Simulation summary

1. N_O in amorphous In-Ga-Zn-O (In:Ga:Zn = 1:1:2), at an O site with original bond lengths of 1.96, 1.97 and 2.12 Å (Zn–O) and 2.17 Å (In–O): HISS (remark: a learned potential made the glass; not checked against measurements, and a related check on crystals missed; a single hole may be bound too weakly; one site in one model) transition level below conduction band (+1/0) 2.38 eV, transition level below conduction band (0/-1) 1.03 eV, transition level above valence band (+1/0) 0.95 eV, transition level above valence band (0/-1) 2.30 eV
2. gaseous GaCl2(OCH2CF3), name: dichloro(2,2,2-trifluoroethoxo)gallium: ωB97X-D3(BJ) Hirshfeld charge on the Ga atom 0.55 e, least positive Hirshfeld charge on one Cl atom -0.20 e, most positive Hirshfeld charge on one Cl atom -0.18 e, Hirshfeld charge on the 2,2,2-trifluoroethoxo ligand -0.17 e
3. amorphous In-Ga-Zn-O (In:Ga:Zn = 1:3:6), O atom (neighbours Ga at 1.82 Å (which has 4 O), In at 2.03 Å (5 O), Zn at 2.16 Å (5 O)), no defects, quench #1, broadening = 1 eV, energy calibrated to expt. ZnO peak: LAK with a full core hole on r2SCAN geometries (remark: such values missed their lab check; a learned potential made the glass) onset of the O K-edge absorption (where the cross-section reaches 0.25 Mb) 531.28 eV, centroid of the O K-edge absorption (over 528 to 548 eV) 538.44 eV, peak energy of the O K-edge absorption (1st of 3 peaks) 535.2 eV, peak energy of the O K-edge absorption (2nd of 3 peaks) 539.7 eV, peak energy of the O K-edge absorption (3rd of 3 peaks) 546.3 eV
4. pair of neutral Ar and Mn atoms in vacuum, lowest unrestricted SCF solution located: scalar-relativistic r2SCAN expectation value of S² (3 Å apart) 8.78, expectation value of S² (3.25 Å apart) 8.78, expectation value of S² (3.5 Å apart) 8.78
5. hexagonal lanthanum(III) oxide [P-3m1, no. 164], Mn incorporated on the La sublattice (MnLa), net magnetization 2 μB (q = +4), 1 μB (q = +3): HSE (remark: the spin is unsure; may be a broken-symmetry spin state) mass-weighted displacement ΔQ between the charge states (+4/+3) 4.42 amu^½ Å, largest displacement of an atom between the charge states (+4/+3) 0.33 Å
6. non-crystalline SiO2 carrying 4.1 Si-CH3 terminations per nm² of surface, C atom (in C5H8O2; bonded to 3 H and C; one of 2 alike) of reacted acetylacetone (enol) (turned into C6H11O2 (with CH3 from the slab, on Si)), coverage 0.69 × 10¹⁴ cm⁻²: r2SCAN on r2SCAN+rVV10 geometries (remark: one small patch, and a learned potential made the glass; other products may be lower) Bader charge of C (ground state) 0.07 e, Bader charge of C (with the core hole, counting its charge) -1.08 e, adsorbate's gain of Bader electrons with the core hole (which overstates the charge transfer) 0.16, range of the initial-state C 1s shifts over the like atoms (highest less lowest) 0.20 eV
7. gas-phase dissociation BEt2⁻ → BEt + C2H5⁻: ωB97M-V//ωB97X-D3(BJ) (remark: not checked against measurements) dissociation energy at 0 K 3.52 eV
8. IrCl2* → IrCl* + Cl* on Al/Ir-terminated IrAl(110): RPBE//rev-vdW-DF2 (remark: this method puts whole depositions too far uphill) reaction energy (each species adsorbed separately) -0.18 eV
9. bare (110) face of molybdenum, reaction Mo(NtBu)2(NMe2)2 → Mo(NtBu)2(NMe2)* + NMe2* (Mo(NtBu)2(NMe2)2 = bis(tert-butylimido)bis(dimethylamido)molybdenum) at a full inhibitor layer of 3-hexyne (bound by hexyne → C6H9* + ½ H2; 3.3 per nm²), at a gas pressure of 10 Pa, in a 1.54 nm² simulation cell: transition-state theory on rev-vdW-DF2//r2SCAN+rVV10 (remark: not checked against measurements; from a constrained structure, not a true saddle; with estimated vibrations) log10 of the reaction probability per collision (250 °C) -43.0
10. Ga-N bond breaking by HF(aq) in GaN modeled as a Ga(OH)2(H2O)-NHGa(OH)2(H2O) cluster, 3 added explicit waters, c(etchant) = 1 mol/L, via initial addition of the new group to the metal: PBE0-D3(BJ)/SMD//B3LYP-D4 (remark: this method missed its lab check; the metal has fewer neighbors than in many solids, so may react far more easily than its film; the metal may hold too few waters; ωB97M-V's barriers on metals are below measured ones; forms with a further bridge, which can be much lower, were left out) Gibbs energy barrier at 25 °C (largest rise from the reactants or any minimum reached first) 45.4 kJ/mol, log10 of the Eyring rate per bond in s⁻¹ (25 °C, 1 mol/L of etchant) 4.8
11. amorphous In-Ga-Zn-O (In:Ga:Zn = 3:1:2), O atom (bonded to 2 In and 1 Ga; 3.16 Å from the defect) at interstitial H (charge +1; as a hydroxyl; nearest metals In at 2.6 Å, In at 2.6 Å, In at 2.7 Å, In at 3.1 Å and In at 3.3 Å): HSE06 on r2SCAN geometries (remark: such values missed their lab check; a learned potential made the glass) quadrupole coupling C_Q of ¹⁷O 7.08 MHz
12. SiCl2 adsorbed on fluorinated α-Al2O3(0001), with 15.3 bridging F per nm², coverage 0.73 per nm², intact: r2SCAN+rVV10 (remark: not checked against measurements) adsorption energy (negative if bound) -0.29 eV
13. gas-phase elimination of an atomic bromine anion from GeFBr2⁻ to leave GeFBr: ωB97M-V//ωB97X-D3(BJ) (remark: not checked against measurements) dissociation energy at 0 K 1.83 eV
14. Al replacing Ni at the (110) twin boundary in NiSi with the MnP structure, solute concentration at the boundary of 1 atom/0.68 nm²: GGA-PBEsol (remark: not checked against measurements) segregation energy from a substitutional site in bulk NiSi (negative if bound) (most stable site) -0.64 eV
15. fcc Cu(111) / D513 Pd2Al3(11-20) junction, stack given from the bottom upwards, 20:3 matched surface cells, coherency strain up to 1.1%, azimuthal misorientation 13° between successive crystals' close-packed rows: GGA-PBEsol (remark: the same calculation in r2SCAN missed its lab check; an idealized interface) work of adhesion (between the lower Cu and the upper Pd2Al3) 2.62 J/m²
16. amorphous ternary oxide containing indium and gallium in a mole ratio of 2 to 1, O atom (bonded to 4 In at 2.07 to 2.46 Å), defect-free quenched configuration #1: HSE06 on r2SCAN geometries (remark: such values missed their lab check; a learned potential made the glass; the sign means little, as η is near 1) quadrupole coupling C_Q of ¹⁷O -2.90 MHz